DFT results

- orthorhombic bismuth metasilicate (Cmc2_1, No. 36): GW (G0W0 from HSE06) E_onset (α = 10 μm⁻¹) 5.836 eV, optical reflectivity at a wavelength of 589 nm 12.39 %, real refractive index (589 nm) 2.087, k at 589 nm 0.000, real refractive index (193 nm) 3.344, k at 193 nm 0.986
- Mg2AgGaSe4 (I-42m, No. 121): TASK E_onset (α = 10 μm⁻¹) 3.642 eV, optical reflectivity at a wavelength of 589 nm 14.56 %, real refractive index (589 nm) 2.234, k at 589 nm 0.000, real refractive index (193 nm) 2.369, k at 193 nm 0.823
- LiCu3Cl4 (I-42m, No. 121): r2SCAN E_onset (α = 10 μm⁻¹) 4.038 eV, optical reflectivity at a wavelength of 589 nm 11.60 %, real refractive index (589 nm) 2.028, k at 589 nm 0.084, real refractive index (193 nm) 2.239, k at 193 nm 0.652
- Sr3PbBa2B2N6 (I4mm, No. 107): PBEsol E_onset (α = 10 μm⁻¹) 1.932 eV, optical reflectivity at a wavelength of 589 nm 29.25 %, real refractive index (589 nm) 3.129, k at 589 nm 0.802, real refractive index (193 nm) 1.890, k at 193 nm 0.983
- Os2SiGe (P21): TPSS E_onset (α = 10 μm⁻¹) 0.924 eV, optical reflectivity at a wavelength of 589 nm 49.23 %, real refractive index (589 nm) 4.808, k at 589 nm 2.037, real refractive index (193 nm) 3.123, k at 193 nm 2.965
- In2Ga2Te3S3 (Cm, No. 8): LDA E_onset (α = 10 μm⁻¹) 1.593 eV, optical reflectivity at a wavelength of 589 nm 36.27 %, real refractive index (589 nm) 3.772, k at 589 nm 0.951, real refractive index (193 nm) 1.478
- NaLiTi2Ir2Sn2 (P-4m2): WC E_onset (α = 10 μm⁻¹) 1.519 eV, optical reflectivity at a wavelength of 589 nm 61.00 %, real refractive index (589 nm) 4.711, k at 589 nm 3.963, real refractive index (193 nm) 1.611, k at 193 nm 2.241
- GeSeTe (I2_12_12_1, No. 24): evGW0@PBEsol E_onset (α = 10 μm⁻¹) 2.136 eV, optical reflectivity at a wavelength of 589 nm 39.89 %, real refractive index (589 nm) 4.396, k at 589 nm 0.371, real refractive index (193 nm) 1.857, k at 193 nm 2.228
- In3GaSc2P6 (C222, No. 21): r2SCAN E_onset (α = 10 μm⁻¹) 2.474 eV, optical reflectivity at a wavelength of 589 nm 33.67 %, real refractive index (589 nm) 3.762, k at 589 nm 0.102, real refractive index (193 nm) 1.781, k at 193 nm 1.891
- Mg2Cd3SSe4 (Cm): PBEsol E_onset (α = 10 μm⁻¹) 2.690 eV, optical reflectivity at a wavelength of 589 nm 21.82 %, real refractive index (589 nm) 2.718, k at 589 nm 0.286, real refractive index (193 nm) 2.036, k at 193 nm 1.594
- Mg2Pb3Se3S2 (Imm2): PBEsol E_onset (α = 10 μm⁻¹) 1.829 eV, optical reflectivity at a wavelength of 589 nm 46.36 %, real refractive index (589 nm) 5.050, k at 589 nm 1.028, real refractive index (193 nm) 1.676, k at 193 nm 1.884
- HfSn2GeO8 (Immm, No. 71), neutral O vacancy defect (VO) (next to 1 Ge, 1 Hf and 1 Sn), 24-atom supercell: r2SCAN E_onset (α = 10 μm⁻¹) 2.640 eV, optical reflectivity at a wavelength of 589 nm 15.54 %, real refractive index (589 nm) 2.301, k at 589 nm 0.000, real refractive index (193 nm) 2.294, k at 193 nm 0.690
- AlIn5Ga6O18 (P1, No. 1): PBEsol E_onset (α = 10 μm⁻¹) 3.335 eV, optical reflectivity at a wavelength of 589 nm 11.62 %, real refractive index (589 nm) 2.034, k at 589 nm 0.007, real refractive index (193 nm) 1.859, k at 193 nm 0.552
- B8C4SeS3 (C2, No. 5): PBEsol E_onset (α = 10 μm⁻¹) 3.987 eV, optical reflectivity at a wavelength of 589 nm 25.72 %, real refractive index (589 nm) 3.058, k at 589 nm 0.005, real refractive index (193 nm) 3.938, k at 193 nm 2.475
- Bi2YInO6 (Pc, No. 7): TPSSh E_onset (α = 10 μm⁻¹) 4.111 eV, optical reflectivity at a wavelength of 589 nm 16.07 %, real refractive index (589 nm) 2.338, k at 589 nm 0.000, real refractive index (193 nm) 2.280, k at 193 nm 1.394
- BaAlSiH (P3m1, No. 156): HLE17 E_onset (α = 10 μm⁻¹) 1.854 eV, optical reflectivity at a wavelength of 589 nm 40.99 %, real refractive index (589 nm) 4.357, k at 589 nm 0.914, real refractive index (193 nm) 0.932, k at 193 nm 1.700
- CsKTeCl4I2 (I-4m2, No. 119): PBEsol E_onset (α = 10 μm⁻¹) 2.119 eV, optical reflectivity at a wavelength of 589 nm 29.68 %, real refractive index (589 nm) 3.340, k at 589 nm 0.405, real refractive index (193 nm) 2.100, k at 193 nm 0.534
- Si8P7N (Cm, No. 8): r2SCAN0 E_onset (α = 10 μm⁻¹) 2.844 eV, optical reflectivity at a wavelength of 589 nm 29.74 %, real refractive index (589 nm) 3.397, k at 589 nm 0.074, real refractive index (193 nm) 2.900, k at 193 nm 2.532
- Cd2Ge2AsP3 (C2, No. 5): HSE06 E_onset (α = 10 μm⁻¹) 2.353 eV, optical reflectivity at a wavelength of 589 nm 35.23 %, real refractive index (589 nm) 3.906, k at 589 nm 0.227, real refractive index (193 nm) 1.809, k at 193 nm 2.574
- Ba2Au4SiGeS4Se4 (P2, No. 3): PBEsol E_onset (α = 10 μm⁻¹) 2.199 eV, optical reflectivity at a wavelength of 589 nm 31.83 %, real refractive index (589 nm) 3.538, k at 589 nm 0.408, real refractive index (193 nm) 1.878, k at 193 nm 1.968
- lanthanum lutetium oxide (Pnma, No. 62): r2SCAN E_onset (α = 10 μm⁻¹) 5.126 eV, optical reflectivity at a wavelength of 589 nm 13.20 %, real refractive index (589 nm) 2.141, k at 589 nm 0.000, real refractive index (193 nm) 2.521, k at 193 nm 0.711
- B8C4Se3S (C2): PBEsol E_onset (α = 10 μm⁻¹) 3.893 eV, optical reflectivity at a wavelength of 589 nm 27.03 %, real refractive index (589 nm) 3.166, k at 589 nm 0.008, real refractive index (193 nm) 3.560, k at 193 nm 2.858
- TeSO4 (Ima2, No. 46): HSE06 E_onset (α = 10 μm⁻¹) 4.631 eV, optical reflectivity at a wavelength of 589 nm 11.73 %, real refractive index (589 nm) 2.042, k at 589 nm 0.000, real refractive index (193 nm) 2.014, k at 193 nm 0.827
- AgAlS2 (P3m1): PBEsol E_onset (α = 10 μm⁻¹) 2.704 eV, optical reflectivity at a wavelength of 589 nm 29.20 %, real refractive index (589 nm) 3.348, k at 589 nm 0.111, real refractive index (193 nm) 2.516, k at 193 nm 2.106; vs expt.: AgAlS2 (chalcopyrite, I-42d): refractive index 2.3
- Bi2OS2 (P4/nmm, No. 129): r2SCAN+D4 E_onset (α = 10 μm⁻¹) 1.644 eV, optical reflectivity at a wavelength of 589 nm 44.38 %, real refractive index (589 nm) 4.290, k at 589 nm 1.695, real refractive index (193 nm) 1.232, k at 193 nm 2.208
- Ag2AlGaSSe3 (P1, No. 1): HSEsol E_onset (α = 10 μm⁻¹) 3.191 eV, optical reflectivity at a wavelength of 589 nm 21.90 %, real refractive index (589 nm) 2.757, k at 589 nm 0.075, real refractive index (193 nm) 2.455, k at 193 nm 1.541
- Ba4Sr4Cu3AgSb4 (P-43m, No. 215): revPBE0 E_onset (α = 10 μm⁻¹) 1.531 eV, optical reflectivity at a wavelength of 589 nm 77.13 %, real refractive index (589 nm) 1.489, k at 589 nm 4.455, real refractive index (193 nm) 1.303, k at 193 nm 2.006
- YMoN3 (C2/c, No. 15): DSH E_onset (α = 10 μm⁻¹) 3.500 eV, optical reflectivity at a wavelength of 589 nm 22.63 %, real refractive index (589 nm) 2.815, k at 589 nm 0.000, real refractive index (193 nm) 2.296, k at 193 nm 1.614
- Na2LiBiO4 (Fmmm, No. 69): DD-r2SCANH E_onset (α = 10 μm⁻¹) 3.840 eV, optical reflectivity at a wavelength of 589 nm 10.56 %, real refractive index (589 nm) 1.963, k at 589 nm 0.000, real refractive index (193 nm) 1.796, k at 193 nm 0.266
- NaLi2BiO4 (Fmmm, No. 69): HLE16 E_onset (α = 10 μm⁻¹) 1.730 eV, optical reflectivity at a wavelength of 589 nm 18.84 %, real refractive index (589 nm) 2.354, k at 589 nm 0.593, real refractive index (193 nm) 1.352, k at 193 nm 0.522
- Ba2Sr2CuAgSb2 (P-4m2): PBEsol E_onset (α = 10 μm⁻¹) 0.510 eV, optical reflectivity at a wavelength of 589 nm 44.92 %, real refractive index (589 nm) 3.500, k at 589 nm 2.273, real refractive index (193 nm) 0.882, k at 193 nm 1.592
- Sb4SiSe2S6 (R3m, No. 160): PBEsol E_onset (α = 10 μm⁻¹) 1.647 eV, optical reflectivity at a wavelength of 589 nm 40.93 %, real refractive index (589 nm) 4.417, k at 589 nm 0.753, real refractive index (193 nm) 1.260, k at 193 nm 1.842